Simulation summary

Experimentally, Fe0.5Ni0.5 (alloy, Fm-3m) has a saturation moment per atom of 1.56 μB (single crystal, 300 K, disordered, volume magnetization).
Q: What does LDA give for tetrataenite (NiFe) (started as P4/mmm)?
A: The magnetic moment per atom is 1.60 Bohr magnetons per atom.